Computed values

crystal, space group, case, functional, remark, result
Mg2SSe, R-3m, +2.4% biaxial strain in the (11-20) plane, LDA, -, mh* (harmonic average over directions) 0.382 m_0; strain energy per atom 10.01 meV atom⁻¹; mean in-plane stress (negative in compression) 3.598 GPa
ordered Ge₁.₅Si₁.₅N₄, "P31c, trigonal", +2% (0001) biaxial strain, r²SCAN, -, mh* (harmonic average over directions) 1.303 m_0; mean in-plane stress (negative in compression) 8.585 GPa
AlScBi₂O₆, "P4/mmm, tetragonal", at p = 10 GPa, GGA-PBEsol, doubtful, mh* (harmonic average over directions) 1.275 m_0
pyrochlore Ta₂Pb₂O₇, -, -, AM05, -, mh* (harmonic average over directions) 1.953 m_0